scheelite-type BaMoO4 (space group I41/a, tetragonal), neutral missing O atom by r2SCAN with the RPA's correction => energy of a vacancy of O with the RPA's correction 5.00 eV
LaCu2O4 (space group C2/c) by DFT-r2SCAN (remark: the magnetic order is undecided) => largest atomic moment 0.56 μB, magnetisation 0.00 T, lead of parallel spins over the best other order -1 meV per magnetic atom